First-principles data

formula & symmetry & case & theory & remark & result \\
\hline
amorphous Ga-Zn-O with Ga:Zn = 1:5 & - & O atom (bonded to 1 Ga and 3 Zn; 2.66 Å from the defect) at an O vacancy holding two H (charge 0; as two H on metals; the missing O was bonded to 1 Ga and 3 Zn; nearest metals Ga at 1.6 Å, Zn at 2.1 Å, Zn at 2.2 Å, Zn at 3.0 Å and Zn at 3.5 Å) & DFT (r2SCAN) & such values missed their lab check; a learned potential made the glass; includes a lasting rearrangement of the glass & ¹⁷O NMR quadrupolar coupling parameter C_Q -2.50 MHz; electric field gradient asymmetry parameter 0.52 \\
a Ga dangling bond (backed by three N) near the interface of SiO2 on the polar faces of Al0.25Ga0.75N & - & 0.6 Å into the Al0.25Ga0.75N from interface 1, the metal face, (0001), of Al0.25Ga0.75N against SiO2, total charge 0, reaction: among the atoms of Ga• + HF, a step that breaks F-H and forms Al-F and O-H & HISS & one path at one site in one model; an end point may not be fully relaxed; the start is hardly a minimum; the path dips below its end; not checked against measurements & reaction energy ΔE_r (E_FS − E_IS) -1.17 eV \\
adsorbate-free InP(001) in the 2×4 mixed-dimer structure & - & neutral B atom on In's site, lateral cell area of 2.77 nm² & r²SCAN+rVV10 & - & Bader atomic charge of B in layer 1 -0.12 e; Bader charge of the B atom (in the second atomic layer (a fourfold site next to two cations)) 0.00 e; Bader charge of the B atom (in the second atomic layer (a threefold site next to one cation)) 0.19 e; QTAIM charge of the B atom in the fourth atomic layer 0.56 e; Bader charge of B in the sixth atomic layer 0.56 e \\
Ti3AlC(001)/monoclinic HfO2(001)/Ti3AlC(001) & - & O atom (bonded to 2 Hf at 1.92 to 2.12 Å and 1 Mg at 1.95 Å; bonded to the added Mg; 3.4 Å into the monoclinic HfO2(001) from the electrode's outer plane) at Mg on Hf's site (2.9 Å into the monoclinic HfO2(001) from the electrode's outer plane) in a stack & PBEsol ΔSCF on r²SCAN geometries & atoms' shifts narrowly missed their lab check; one small model of the interface; the stack's own moments are left out; the shift's zero is unsure by a few tenths of an eV & O 1s BE shift (zero at the mean line of defect-free monoclinic HfO2(001), 3–5.5 Å from the metal) -0.64 eV; O 1s binding-energy shift excluding final-state screening, referenced to the average 3 to 5.5 Å from the metal in monoclinic HfO2(001) without the defect -0.70 eV; final-state term of ΔE_B(O 1s) relative to the mean E_B at 3–5.5 Å from the metal in defect-free monoclinic HfO2(001) 0.06 eV \\
pristine GaN(10-10) & - & surface Ga atom (bonded to 3 N, and to O of the adsorbate; 0.1 Å below the adsorbate-free surface's top heavy atom) beside adsorbed atomic O, adsorbate coverage of 1.01 per nm² & r²SCAN on r²SCAN+rVV10 geometries & - & Q_Bader of Ga (ground state) 1.64 e; Bader charge of Ga with the core hole (hole charge included) 1.92 e \\
wurtzite GaN with Sr on 8.33% of the cation sites and Hf on 8.33% of the cation sites & - & stress-free, one quasi-random Ga40Sr4Hf4N48 cell & DFT (LDA) & not checked against measurements & k_t^2 2.7 % \\
amorphous multicomponent oxide with In, Ga and Zn cations in a mole ratio of 2:3:1 & - & Ga atom (bonded to 4 O at 1.80 to 1.86 Å) (the higher in coupling of 2 such), defect-free, melt-quenched sample 7 & r²SCAN with semicore states & such values missed their lab check; a learned potential made the glass & ⁷¹Ga QCC (C_Q) 20.1 MHz \\
4H-silicon carbide & P6_3mc & P_Si-As_Si associate, 4H polytype, charge 0, Cs symmetry, local vibrational mode: the highest of 2, mainly a stretch of C-P & DFT (r2SCAN) & the structure may be metastable in r2SCAN & ν_harm 1065 1/cm; harmonic vibrational frequency with carbon-13 substituted for carbon-12 at a neighbouring site 1.68 Å from the defect's phosphorus atom 1033 1/cm \\
amorphous phase of Ga2O3 & - & reaction Ga-O + H2S → Ga-SH + H-O of one molecule with one Ga-O bond, at the saddle point for breaking a typical 1.85 Å bond between the Ga under attack (5 O neighbors) and the leaving O (2 Ga neighbors, bond angle 126°) & r²SCAN+rVV10 & a learned potential made the glass; other bonds change too; the attacked bond doesn't fully break & Ga–O distance (attacked atom to leaving atom) 1.84 Å; distance of the molecule's sulfur atom from the attacked gallium atom 3.14 Å; S(molecule)–H(transferred) distance 1.43 Å; distance of the transferred hydrogen atom from the leaving oxygen atom 1.50 Å \\
MoN (molybdenum mononitride) & Pnma & vacancy-mediated migration of vanadium, replacing molybdenum, paired with a molybdenum vacancy, axes b < c < a, rich limits from the pure elements or spontaneous vacancy formation, competing compounds not considered & optB86b-vdW on r²SCAN geometries & the same calculation in r2SCAN missed its lab check; the perfect host can distort, which makes this less sure; diffusion in real samples may be far faster & E_a for diffusion, equilibrium c_v, Mo-rich 3.62 eV; E_a for diffusion, equilibrium c_v, N-rich 2.55 eV \\
first intermediate in the aqueous cleavage of the Si-N bond of Si(NHSiH3)2(NH2)-NH2 (a cluster model of silicon nitride) by two HF & - & 3 further explicit waters, etchant at 1 mol/L, its parts already together, associative path; at this point: adduct & ωB97M-V/SMD//B3LYP-D4 & - & Si(central)–N(leaving) Wiberg index 0.42; IAO-derived charge of the silicon center 1.76 e; intrinsic atomic orbital (IAO) charge of the departing nitrogen -0.76 e; WBI(Si–F, new bond) 0.46 \\
MoBr4 + SiCl3 → MoBr3 + SiBrCl3 (abstraction, gas phase) & - & - & r²SCAN-D4//ωB97X-D3(BJ) & the same calculation in ωB97M-V missed its lab check on transition metals' reaction enthalpies & enthalpy of reaction at 298 K -73.7 kJ/mol \\